Calculated properties

According to G0W0@ωB97X-D3(BJ)//ωB97X-D3(BJ), gaseous SiHCl (name: chlorosilylene) (remark: not checked against measurements) has a binding energy of occupied level 5, counted from the highest, with levels of like energy grouped of 25.5 eV.

At the harmonic transition-state theory on optB88-vdW//rev-vdW-DF2 level, the reaction NiH(tmeda)Cl* → Ni(tmeda)Cl* + H* on Ni(111) (tmeda: tetramethylethylenediamine) (remark: the same calculation in rev-vdW-DF2 missed its lab check on barriers) shows a log10 k_fwd (s⁻¹) at 200 °C of 10.5, a log10 k_fwd (s⁻¹) at 300 °C of 11.0, a log10 k_fwd (s⁻¹) at 400 °C of 11.3 and a log₁₀(k_−1/s⁻¹), reverse step, per site with θ = 1 for each reacting adsorbate, T = 300 °C of 11.1.

According to r²SCAN+rVV10//rev-vdW-DF2, dissociation of adsorbed SiH3OC(CH3)(CHC(CH3)(O)) into acac* and SiH3* on Ir(100) (acac: acetylacetonate) (remark: the same calculation in rev-vdW-DF2 missed its lab check; a lower, chelated state may have been missed; the path may rise further; it probably has a faster way to split; only an estimate, as no saddle converged; a reactant or product has no intact minimum; further bonds break past the saddle) has an activation barrier relative to the adsorbed reactant of 0.02 eV.

At the binary-encounter-Bethe (BEB) theory on G0W0 levels//ωB97X-D3(BJ) level, gaseous Mo(CO)3 (name: tricarbonylmolybdenum) (remark: not checked against measurements) shows a total electron impact ionisation cross-section at 70 eV of 16.0 Å², a total electron impact ionisation cross-section at 100 eV of 15.9 Å², a total electron impact ionisation cross-section at 200 eV of 13.1 Å², a total electron impact ionisation cross-section at 500 eV of 7.96 Å² and a total electron impact ionisation cross-section at 1000 eV of 4.90 Å².

At the r²SCAN on r²SCAN+rVV10 geometries level, a Si atom (in ClHSi; bonded to H and Cl, and to 2 O of the surface) of the adsorbed product of the step O-H* + O-SiHCl2* → (O)2SiHCl* + HCl (earlier: SiHCl3 binds at O-H and loses Cl as HCl) on hydroxylated α-Al2O3(0001) slab carrying 15.3 bridging OH groups per square nanometer of surface (adsorbed at an areal density of 0.73/nm²) (remark: the product may have lower forms) shows a change in adsorbate Bader electron population from the ground state to the core-hole state (overestimates electron transfer) of 0.53.

At the harmonic transition-state theory on optB88-vdW//rev-vdW-DF2 level, the reaction Al(dmap)(CH3)2* → Al(dmap)(CH3)* + CH3* on Al/Cu-terminated θ-CuAl2(101) (dmap: 1-dimethylamino-2-propoxide) (remark: the same calculation in rev-vdW-DF2 missed its lab check on barriers; the surface itself rearranges) shows a log10 k_fwd (s⁻¹) at 200 °C of 5.1, a log10 k_fwd (s⁻¹) at 300 °C of 6.2, a log10 k_fwd (s⁻¹) at 400 °C of 7.0, a log₁₀(k_−1/s⁻¹), reverse step, per site with θ = 1 for each reacting adsorbate, T = 300 °C of 3.7 and a log10 of the reactive sticking coefficient at 300 °C of 0.0.

According to r²SCAN+rVV10, the reaction Mg-O-H* + TiCl4 → Mg-O-TiCl3* + HCl (next cycle's ligand exchange; following O-H* + MgCp2 → O-Mg(C5H5)* + CpH and then O-Mg(C5H5)* + H2O → O-Mg(OH)* + CpH; the grafted Mg is bonded to two O and one OH of the surface) on α-cristobalite SiO2(101) with 4.9 single silanols per nm² (1.63 nm² cell) (remark: the reference surface relaxed to a lower form; the starting fragment isn't quite the equation's; charges from the smooth valence density) has a Bader charge on the reacting O atom in the transition state of -1.22 e, a Bader charge on the reacting H atom in the transition state of 0.58 e, a Bader charge on the reacting Ti atom in the transition state of 2.08 e and a Bader charge on the reacting Cl atom in the transition state of -0.67 e.

At the HSE06 hybrid DFT level, a Be_Al-Be_Al pair in zinc-blende aluminum arsenide (F-43m, cubic) (most stable configuration of each charge state) (remark: not checked against measurements) shows a formation energy change ΔE_form of the defect in charge state 0 for a -1.5% hydrostatic change in cell volume of -98 meV, a formation energy change ΔE_form of the defect in charge state 0 for a +1.5% hydrostatic change in cell volume of 87 meV, a strain-induced change in formation energy of the defect in charge state 0, most favourable orientation, (001) biaxial strain of -2% of -354 meV, a strain-induced change in formation energy of the defect in charge state 0, most favourable orientation, (001) biaxial strain of +2% of 9 meV, a change in defect formation energy at -1% strain under uniaxial stress along [110] for charge state 0, most favorable orientation of -125 meV and a change in defect formation energy at +1% strain under uniaxial stress along [110] for charge state 0, most favorable orientation of -30 meV.

According to HSE06 ΔSCF on r²SCAN+rVV10 geometries, an O atom (in C5HF6O2; bonded to C; accepting 2 H bonds from O) of reacted hexafluoroacetylacetone (enol) (split into C5HF6O2 (on Hf) and H (on O)) on hydroxylated monoclinic HfO2(-111), with 2.3 terminal OH, 2.3 bridging OH and 2.3 H2O per nm² (coverage 0.76 per nm²) (remark: its lab check passed, but had no case like this; other products may be lower) has a BE(O 1s) relative to E_vac of the surface prior to adsorption (single-line experimental calibration) of 536.80 eV and an O 1s relative binding energy (substrate line set to zero) of 2.07 eV.

At the PBE0-D3(BJ)//ωB97X-D3(BJ) level, the gas-phase ligand exchange InH(CH3)2 + BH3 → InH2(CH3) + BH2CH3 (remark: not checked against measurements) shows a Δ_rH(298 K) of -39.6 kJ/mol.

According to HSE06 on r²SCAN geometries, an O atom (bonded to 2 In and 1 Ga at 1.83 to 2.14 Å) in amorphous mixed oxide of indium, gallium and zinc in the atomic proportions 3:2:1 (quenched structure 6, no defects) (remark: such values missed their lab check; a learned potential made the glass) has a nuclear quadrupole coupling constant C_Q of ¹⁷O of 5.06 MHz.

According to DD-PBE0 on HSE06 geometries, the point defect Co_Ge in rutile germanium dioxide (charge 0, spin 1/2, about D2h symmetry, nucleus: O with 3 Ge at 1.86 to 1.91 Å, 3.46 Å from the atom with the most spin, mean of 4 alike) has an isotropic ¹⁷O HFCC of 0.35 MHz, an axial component of the ¹⁷O hyperfine tensor, (A∥ − A_iso)/2 of 0.27 MHz, an oxygen-17 quadrupole coupling constant (QCC) of 7.91 MHz and an atomic spin population (Voronoi partitioning) of 0.000 electrons.

At the DD-PBE0 on HSE06 geometries level, a B_C-Cl_C pair in 4H-silicon carbide (4H polytype, charge +1, spin 1/2, on the hexagonal site of C and the quasi-cubic site of C, about Cs symmetry, nucleus: Si with 3 C at 1.83 to 1.84 Å, 1 Cl at 2.49 Å and 3 Si at 2.61 to 2.62 Å, with the most spin) shows an atomic spin population (Voronoi partitioning) of 0.324 electrons.

According to rev-vdW-DF2, the reaction Ru(hfac)2(CO)2* → Ru(hfac)2(CO)* + CO* on Ru(0001) precovered with 12.6 Si per nm² (1.59 nm² cell, hfac: hexafluoroacetylacetonate) (remark: this method missed its lab check on clean surfaces' barriers; the layer has a lower arrangement that the search missed; the surface itself rearranges; the search may have missed a lower arrangement of the layer) has a saddle-point energy with respect to the gaseous reactant of -0.19 eV.

At the r2SCAN meta-GGA level, a Zn atom (bonded to 4 O at 1.93 to 2.05 Å) in amorphous gallium zinc oxide with an atomic Ga:Zn ratio of 1:1 (quenched structure 6, no defects) (remark: such values missed their lab check; a learned potential made the glass) shows a ⁶⁷Zn quadrupolar coupling constant C_Q of 18.9 MHz and an EFG asymmetry parameter η of 0.40.

According to r²SCAN+rVV10 on rev-vdW-DF2 geometries, an ordered monolayer of the sulfonic acid C12H26O3S (R-SO3H → RSO3* + ½ H2, R = dodecyl) on (110) face of bare tantalum (remark: this kind of calculation missed its lab check) has a surface density that minimises the energy per adsorbed molecule (3.72, 4.35 and 5.21 compared) of 3.72 molecules/nm².

At the RPBE on rescaled r²SCAN geometries level, a freestanding 3.16 nm thick membrane with (010) surface orientation, made of hafnium disilicide (Cmcm, orthorhombic) (slab of 21 atomic layers cleaved to leave Si 2.10 Å above the underlying Hf plane on each face) (remark: not checked against measurements) shows an excess energy with respect to bulk at 0 K with diamond-cubic silicon as the reference for surplus atoms of 0.105 eV atom⁻¹ and an excess energy normalized by nominal surface area (T = 0 K, extra atoms referred to diamond-phase Si) of 1.61 J/m2.

According to r²SCAN + T-matrix and Boltzmann transport, the point defect P_i in bixbyite indium oxide (Ia-3, cubic) (q = +5, without phonon-carrier scattering) (remark: this method missed its lab check on dopants that give free carriers; the defect's scattering is probably a little low; rough, as an atom is too loosely held to be harmonic) has a lattice thermal conductivity at 300 K for a defect concentration of 1 × 10¹⁷ cm⁻³ of 13.4 W/(m·K), a k_L (300 K, defect conc. 1e18 cm⁻³) of 13.0 W/(m·K), a lattice thermal conductivity at 300 K for a defect concentration of 1 × 10¹⁹ cm⁻³ of 10.4 W/(m·K) and a lattice thermal conductivity (LTC) with 1 × 10^20 defects/cm^3 at T = 300 K of 5.36 W/(m·K).

At the r²SCAN with a full core hole level, an O atom (neighbours Ga at 1.86 Å (which has 4 O), Ga at 1.96 Å (5 O), In at 2.24 Å (6 O), Ga at 2.33 Å (5 O)) in amorphous mixed oxide of indium, gallium and zinc in the atomic proportions 2:1:3 (sample 1, generated by quenching, no defect introduced, smeared by 1 eV, energy axis anchored to the peak position measured for ZnO) (remark: such values missed their lab check; a learned potential made the glass) shows an onset energy of the oxygen K-edge NEXAFS spectrum at the 0.25 Mb level of 532.52 eV, a center of gravity of the O K-edge absorption from 528 to 548 eV of 538.44 eV, an energy of the 1st of 2 peaks in the oxygen K-edge X-ray absorption spectrum of 534.4 eV and an energy of the 2nd of 2 peaks in the O K-edge XANES of 540.4 eV.

At the r2SCAN meta-GGA level, a Ga atom (bonded to 5 O; 2.30 Å from the defect) at an O vacancy holding two H (charge 0; as two H on metals; the missing O was bonded to 1 Ga and 3 Zn; nearest metals Zn at 1.7 Å, Zn at 2.0 Å, Ga at 2.3 Å, Zn at 2.9 Å and Ga at 3.2 Å) in amorphous mixed oxide of indium, gallium and zinc in the atomic proportions 1:3:2 (remark: not checked against measurements; a learned potential made the glass; with the core hole its sign may differ) shows an initial-state ΔBE(Ga 1s) vs. the Ga mean in the defect-free film of 0.30 eV and a change in the atom's initial-state Ga 1s binding energy on introducing the defect of 0.51 eV.

According to r²SCAN ΔSCF, an In atom (with a share of the trapped electrons; neighbours O at 2.14, 2.15, 2.19 and 2.23 Å; nearest metal In at 2.92 Å; 2.05 Å from the defect) at an O vacancy holding one H (charge -1; as H on metal; the missing O was bonded to 2 In and 2 Ga; nearest metals In at 1.6 Å, In at 2.1 Å, Ga at 2.2 Å, Ga at 2.3 Å and Zn at 3.4 Å) in amorphous mixed oxide of indium, gallium and zinc in the atomic proportions 2:3:1 (remark: not checked against measurements; a learned potential made the glass; metals trap two of the electrons, and in HSE06 such forms are almost never as stable as charge +1; without the cell's charged background, about 0.2 eV higher per unit of positive charge) has an E_B(In 3d) − ⟨E_B(In 3d, defect-free film)⟩ of -0.71 eV.

At the r²SCAN+rVV10 level, wz-GaN:Sr,Sn with 16.7% Sr and 16.7% Sn as percentages of all cation sites (zero pressure, single Ga32Sr8Sn8N48 SQS realization, uniform (no nucleation or domain walls) switching through the layered hexagonal structure) shows a mean anion displacement between the two polarization states, relative to the cations of 1.298 Å and an effective charge per anion over the polarisation reversal path of -2.99 e.

At the B3LYP-D4/C-PCM level, Si-O scission by HF(aq) in SiF3-OTi(OH)3 (Ti silicate cluster) (3 additional explicit H₂O, etchant at 1 mol L⁻¹, associative reaction path) (remark: this method missed its lab check; the metal has fewer neighbors than in many solids, so may react far more easily than its film; the metal may hold too few waters; forms with a further bridge, which can be much lower, were left out) shows a ΔG at 25 °C from the lower to the upper of the two points defining the ωB97M-V barrier of 39.7 kJ/mol.

According to LC-ωPBE-D3(BJ)/SMD//B3LYP-D4, Zr–O bond cleavage in Zr(OH)3-OZr(OH)3 (a cluster model of ZrO2) by F⁻ in aqueous solution (no additional explicit H2O molecules, 1 mol/L etchant, path in which the incoming group first binds to the metal) (remark: this method missed its lab check; the change with temperature is unreliable; the metal has fewer neighbors than in many solids, so may react far more easily than its film; the metal may hold too few waters; with so few waters the barrier may be far off; ωB97M-V's barriers on metals are below measured ones; forms with a further bridge, which can be much lower, were left out) has a log10(k_Eyring/s⁻¹) per bond at 80 °C with 1 mol/L etchant of -1.6.

According to r2SCAN meta-GGA, an O atom (bonded to 3 In; 3.26 Å from the defect) at interstitial H (charge -1; as H on metal; nearest metals In at 1.8 Å, In at 1.9 Å, Zn at 2.7 Å, Zn at 3.4 Å and In at 3.4 Å) in amorphous mixed oxide of indium, gallium and zinc in the atomic proportions 5:1:3 (remark: such values missed their lab check; a learned potential made the glass; usually not the lowest form at this charge; includes a lasting rearrangement of the glass) has a nuclear quadrupole coupling constant C_Q of ¹⁷O of 5.04 MHz and an EFG asymmetry parameter η of 0.27.

At the PBE0-D3(BJ)/SMD//B3LYP-D4 level, the reaction in which Br2 in water oxidizes the indium–antimony bond of the InSb model cluster InCl2(H2O)-SbH2 (reactants plus 3 explicit H2O, etchant conc. 1 M, multistep oxidative route) (remark: this method missed its lab check; rough, as its top isn't a saddle; the metal has fewer neighbors than in many solids, so may react far more easily than its film; the metal may hold too few waters; ωB97M-V's barriers on metals are below measured ones) shows a ΔG‡ at 25 °C (maximum rise in G from the reactants or any prior minimum) of 17.9 kJ/mol and a log10(k_Eyring/s⁻¹) per bond at 25 °C with 1 mol/L etchant of 9.7.

At the r²SCAN+rVV10//rev-vdW-DF2 level, the reaction SiCl4* → SiCl3* + Cl* on Si-terminated IrSi(011) (axes b < a < c) precovered with 19.1 Ir per nm² (in-plane cell area 1.57 nm²) (remark: the same calculation in rev-vdW-DF2 missed its lab check on clean surfaces' barriers) shows a saddle-point energy with respect to the gaseous reactant of -0.58 eV.

At the harmonic transition-state theory on RPBE//rev-vdW-DF2 level, the reaction SiFN(CH3)2* → N(CH3)2* + SiF* on Si/Ti-terminated C54-TiSi2(131) (axes a < b < c) shows a log10 k_fwd (s⁻¹) at 200 °C of 10.1, a log10 k_fwd (s⁻¹) at 300 °C of 10.7, a log10 k_fwd (s⁻¹) at 400 °C of 11.1 and a log₁₀(k_−1/s⁻¹), reverse step, per site with θ = 1 for each reacting adsorbate, T = 300 °C of 10.0.

According to r2SCAN meta-GGA, an ordered alloy with Sb on 1 of 8 P sites in InP (F-43m) (neutral In8P7Sb cell of symmetry F-43m, in tension along [111], other stresses relaxed) has a lateral strain normal to both the tensile axis and [1-10] at 1% elongation of -0.2 %, a lateral strain normal to both the tensile axis and [1-10] at 2.5% elongation of -0.5 %, a lateral strain normal to both the tensile axis and [1-10] at 5% elongation of -1.0 %, a lateral strain normal to both the tensile axis and [1-10] at 7.5% elongation of -1.4 %, a lateral strain normal to both the tensile axis and [1-10] at 10% elongation of -1.7 % and a lateral strain normal to both the tensile axis and [1-10] at 12.5% elongation of -1.9 %.

According to HSE06 ΔSCF on r²SCAN geometries, La on Zr's site next to Si on Zr's site in monoclinic ZrO2 (P21/c) (charge -1, atom: Si with 4 O at 1.63 to 1.69 Å, part of the defect) (remark: such values missed their lab check; the frozen core may make Si's shifts 10 to 20% too large) has a Si 2p binding energy minus that of silicon substituting for zirconium in charge state 0 of -0.41 eV.

According to transition-state theory with Eckart tunneling on ωB97M-V//ωB97X-D3(BJ), the gas-phase abstraction Ru(acac)2(CO)2 + OH → Ru(CH3C(O)CHC(CH2)O)(acac)(CO)2 + H2O (acac: acetylacetonate) (remark: not checked against measurements; overstated, as the saddle lies below the reactants) has a log10 of the per-collision reaction probability at 100 °C in the high-pressure limit of -3.5, a log10 of the per-collision reaction probability at 200 °C in the high-pressure limit of -3.7, a log10 of the per-collision reaction probability at 300 °C in the high-pressure limit of -3.8 and a log10 of the per-collision reaction probability at 400 °C in the high-pressure limit of -3.8.

At the LAK on r²SCAN geometries level, an In atom (bonded to 5 O; 3.95 Å from the defect) at interstitial H (charge -1; as H on metal; nearest metals Ga at 1.5 Å, Ga at 2.6 Å, Ga at 2.9 Å, In at 2.9 Å and Ga at 3.0 Å) in amorphous indium gallium oxide with an atomic In:Ga ratio of 1:1 (remark: such values missed their lab check, which had only other elements; a learned potential made the glass; usually not the lowest form at this charge; includes a lasting rearrangement of the glass) shows a ¹¹⁵In NQCC (C_Q) of 181 MHz.